Calculated properties

## bond scission in Ni(CH2CHCH2)2* to give Ni(CH2CHCH2)* and CH2CHCH2* on the NiSi(111) slab terminated by Ni and Si and precovered with silicon at 2.6 atoms/nm², simulation cell of 1.16 nm² in the surface plane
rev-vdW-DF2 results
nickel-carbon distance in the activated complex (bond being broken): 2.66 Å
ν_imag of the transition state (magnitude, slab frozen): 60 cm⁻¹
Bader charge on the adsorbate in the transition state (net): -0.72 e
ZPE correction to the forward barrier: -0.01 eV

## 3C-SiC (F-43m), N on C's site next to a vacancy of Si, 3C polytype, charge -1, spin 1, about C3v symmetry, nucleus: Si with 4 C at 1.83 to 1.91 Å, 1.83 Å from the atom with the most spin, mean of 6 alike
r2SCAN on HSE06 geometries results
integrated spin magnetization in the atom's Voronoi volume: 0.007 electrons

## amorphous In-Ga-Zn oxide (In:Ga:Zn = 1:1:2), O atom (of a hydroxyl; neighbours In at 2.18 Å (which has 6 O), In at 2.19 Å (6 O); H at 0.967 Å; 0.97 Å from the defect) at an O vacancy holding two H (charge +2; as one H on metal and a hydroxyl; the missing O was bonded to 1 Ga and 2 Zn; nearest metals Ga at 1.9 Å, Zn at 2.0 Å, Zn at 2.5 Å, Ga at 3.3 Å and Zn at 3.4 Å)
r2SCAN ΔSCF results
remark: a learned potential made the glass; without the cell's charged background, about 0.2 eV higher per unit of positive charge
O 1s core-level binding energy shift relative to the O average in the defect-free film: 1.12 eV

## isolated Hf atom adsorbed at the B-type ledge of Ru(0001) (triangular microfacet geometry)
transition-state theory on RPBE with PBEsol's prefactor results
remark: the same calculation in r2SCAN+rVV10 missed its lab check on barriers
hopping rate per path for step descent at 25 °C: 9.7e-05 s⁻¹
hopping rate per path for step descent at 100 °C: 0.18 s⁻¹
hopping rate per path for step descent at 250 °C: 970 s⁻¹
hopping rate per path for step descent at 400 °C: 110000 s⁻¹

## Ni3Si (trinickel silicide) (No. 221), L1_2 structure, uniaxial tension along [100], all other stress components relaxed
r2SCAN results
remark: run without spin, though a magnetic state lies lower at the highest stress; past the first instability in r2SCAN
ΔV/V_0 at 35% tensile strain: 20.2 %

## gaseous AlMeCl2, name: dichloro(methyl)aluminium
binary-encounter-Bethe (BEB) theory on G0W0 levels//ωB97X-D3(BJ) results
remark: not checked against measurements
incident electron energy at maximum ionization cross section: 67 eV

## free-standing (111) slab of polar orthorhombic (Pca21) ZrO2 with 6 cation layers, polarization along c, 1×2 surface cell, positive and negative polar surfaces bearing 2 OH⁻ and 2 H⁺ respectively, Al-doped (2 on Zr sites, with 1 O vacancy, per 92 Å² cell), dopants in the surface cation layer on the negative side
r2SCAN+rVV10 results
remark: not checked against measurements; includes a lasting rearrangement of the host; sensitive to the arrangement of H; the k-mesh can miss a band edge
ionization potential E_vac − E_VBM at the positively polarized surface: 6.50 eV
ionization energy of the negative polar surface: 6.37 eV
depth of the conduction band minimum below the vacuum level of the positive polar face: 2.33 eV
χ (P⁻ surface): 2.20 eV
calculated energy gap (counting any surface states): 4.2 eV

## HCOOH* → CHOH* + O* on Ir(111) precovered with 2.9 PF3/nm², simulation cell of 1.03 nm² in the surface plane
harmonic transition-state theory on optB88-vdW//rev-vdW-DF2 results
remark: the same calculation in rev-vdW-DF2 missed its lab check on clean surfaces' barriers
log10 k_fwd (s⁻¹) at 200 °C: 1.6
log10 k_fwd (s⁻¹) at 300 °C: 3.4
log10 k_fwd (s⁻¹) at 400 °C: 4.7
log10 of the reverse rate constant in s⁻¹ at 300 °C, per site at unit coverages: 5.7

## Pb2ZrTiO6 (PZT 50/50) (No. 160), Pt(i) defect
DD-RSH-CAM results
remark: a lower state may be missing; a further charge may be stable; this method missed its lab check
lowest stable defect charge state: 0.00 e

## a-InGaZnO (In:Ga:Zn = 2:1:2), Ga atom (neighbours O at 1.90, 1.91, 1.93, 1.94 and 2.04 Å; nearest metal Zn at 3.06 Å), pristine structure from quench run 7
r2SCAN results
remark: not checked against measurements; a learned potential made the glass
initial-state Ga 1s core-level shift (CLS) from the mean Ga binding energy in the defect-free film: -0.35 eV

## ZrCl4 on β-Si3N4(0001) (6.0 Si-H/nm², 6.0 NH/nm²), molecularly adsorbed at 0.67 per nm²
rev-vdW-DF2//r2SCAN+rVV10 results
remark: not checked against measurements
E_ads (negative for stable adsorption): -0.58 eV

## diamond cubic Si (Fd-3m), Bi on Si's site next to C on Si's site, net spin 1 μB at charge 0 and 0 μB at charge -1
HSE06 results
remark: from an extrapolated curve; such barriers missed their lab check, and real ones can be far lower
classical barrier to hole trapping by the defect in charge state -1, from configuration-coordinate curves: 1.44 eV

## a-InZnO (In:Zn = 1:3), Zn atom (bonded to 5 O; 2.50 Å from the defect) at interstitial H (charge +1; as a hydroxyl; nearest metals Zn at 2.2 Å, Zn at 2.3 Å, Zn at 2.5 Å, Zn at 2.7 Å and Zn at 2.7 Å)
HSE06 on r2SCAN geometries results
remark: such values missed their lab check; a learned potential made the glass
C_Q (e²qQ/h) of ⁶⁷Zn: 21.6 MHz

## N2O adsorbed on Ge(100)-(2×1) with one OH and one H per dimer, all OH on the same side of the row, coverage 0.78 per nm², reacted: split into N2 (unbound) and O (on Ge), 1 N-O bond opened
RPBE-D3//r2SCAN+rVV10 results
remark: not checked against measurements; other products may be lower
reaction energy for chemisorption from the gas, with reaction at the surface (negative = exothermic): -2.91 eV

## one Cl atom on free-standing monolayer h-BN with a four-atom hole (one N and its three neighbours) whose 6 rim atoms each carry one H
transition-state theory on rev-vdW-DF2 on r2SCAN+rVV10 geometries results
remark: not checked against measurements; the atom probably desorbs more easily than it passes; rough, by a factor of ten or more; no tunnelling
common logarithm of the rate per second of passage over the barrier through the sheet, from where it lands, at 25 °C: -8.1
common logarithm of the rate per second of passage over the barrier through the sheet, from where it lands, at 400 °C: 2.9

## TaTiN2 (No. 141), Sb(N) defect, ordered phase of the alloy
r2SCAN results
q_Bader(Sb): -0.96 e
magnetic moment on the Sb atom: 0 μ_B
relaxation volume ΔV_rel: 24.2 Å^3
minimum Sb-Ti distance: 2.43 Å
minimum Sb-Ta distance: 2.51 Å
minimum Sb-N distance: 2.96 Å

## Hf_Mg-doped MgZnO2 (Pmc21) at 12.5% site fraction, 2.6×10²¹ Hf/cm³, chemically ordered alloy, neutral supercell dopants, host r2SCAN lattice constants, m site symmetry, SOC neglected
HSE06 on r2SCAN geometries results
remark: not checked against measurements; the host is distorted throughout the cell
calculated mean energy of the second-lowest impurity band in the gap above the valence band edge: 3.60 eV
calculated bottom of the second impurity band from the bottom of the gap, referenced to the valence band maximum: 2.89 eV
calculated top of the next-to-lowest impurity band within the gap, referenced to the VBM: 3.78 eV
occupancy of the second-lowest band of impurity states in the forbidden gap: 100 %
share on Hf of the second-lowest impurity band in the gap: 15 %
weight on atoms neighboring Hf of the second-lowest impurity band in the band gap: 18 %

## fluorine-terminated bixbyite-type In2O3(111) with a F surface density of 3.4 nm⁻², ligand transfer F* + Al(CH3)3 → CH3* + AlF(CH3)2, which hands CH3 to a top In atom (originally bonded to 3 O and 3 F; already with 1 CH3 in place of as many F), lateral cell area of 1.78 nm²
RPBE//r2SCAN+rVV10 results
remark: r2SCAN+rVV10 missed its lab check on barriers; a higher saddle may lie on the way; other bonds change too; the barrier may be largely the molecule's release from another site; the reagent may bind far more strongly at the surface's O
activation barrier relative to the adsorbed state: 1.23 eV
overall activation barrier including product desorption (maximum energy increase from any state to a subsequent one): 1.23 eV

## formation of cyclo[C(CH2)CHCHCHCH]* and O* from cyclo[C(CH2O)CHCHCHCH]* on the Rh(100) facet
rev-vdW-DF2 results
oxygen-carbon distance in the activated complex (bond being broken): 2.22 Å
ν_imag of the transition state (magnitude, slab frozen): 218 cm⁻¹
Bader charge on the adsorbate in the transition state (net): -0.77 e
ZPE correction to the forward barrier: -0.08 eV

## bond scission step Al(CH3)2Cl* → Al(CH3)2* + Cl* on the Al/Rh-terminated (110) facet of RhAl decorated with Al adatoms at 15.8 nm⁻², simulation cell of 1.01 nm² in the surface plane
rev-vdW-DF2 results
remark: this method missed its lab check on clean surfaces' barriers; the surface itself rearranges
forward barrier E_a,fwd, referenced to the adsorbed reactant: 0.27 eV
transition-state energy relative to the gas-phase reactant: -1.05 eV
TS energy shift, covered minus clean surface, gas-referenced: 0.49 eV

## amorphous In-Zn oxide (In:Zn = 1:2), O atom (bonded to 2 In and 2 Zn; 2.43 Å from the defect) at an O vacancy (charge +2; the missing O was bonded to 3 In and 1 Zn; nearest metals In at 2.2 Å, Zn at 2.2 Å, In at 2.5 Å, In at 2.5 Å and Zn at 3.2 Å)
r2SCAN results
remark: such values missed their lab check; a learned potential made the glass; includes a lasting rearrangement of the glass; the sign means little, as η is near 1
¹⁷O NMR quadrupolar coupling parameter C_Q: 2.37 MHz
η (EFG): 0.99

## Pt_2 cluster on a 1T-PtSe2 monolayer, no reaction with the surface
r2SCAN+rVV10 results
remark: this method missed its lab check; rests on an intact structure that is metastable against reacting with the surface
energy of the non-flat (heaped or upright) geometry referenced to the flat-lying geometry: 1.04 eV

## Si dangling-bond defect of the Si_2O≡Si type near the interface of HfSiO4 on Si(001), 0.7 Å into the Si from interface 1, the upper (001) face of Si against HfSiO4, total charge 0, reaction: Si-H → H in one of that atom's back bonds
r2SCAN results
remark: one path at one site in one model; the end is hardly a minimum; only H's modes are counted, with one too many at the saddle; the same calculation in HSE06 missed its lab check
change in forward barrier height due to zero-point energy, for hydrogen: -0.030 eV
ZPE correction to E_a,fwd with D in place of H: -0.021 eV
zero-point energy correction to the reverse barrier for hydrogen: -0.008 eV
ΔE_ZPE,rev (D): -0.005 eV
zero-point vibrational energy (ZPVE) correction to the energy of reaction, with H: -0.023 eV
ZPE correction to the reaction energy (D): -0.016 eV

## fluorinated m-ZrO2(-111) with 18.0 F/nm², reaction Zr(TMEDA)* + 4 F* → Zr vacancy + ZrF4(TMEDA)(g) (TMEDA = tetramethylethylenediamine) at a top Zr atom (originally bonded to 6 F; already out on the surface, 6.4 Å from its lattice site), reconstructed surface, 1.33 nm² cell
ωB97M-V//r2SCAN+rVV10 results
remark: not checked against measurements; the surface has many rebuilt forms, and lower ones may exist; the surface is metastable, as it has a lower form
energy required for desorption of the etch product: 3.32 eV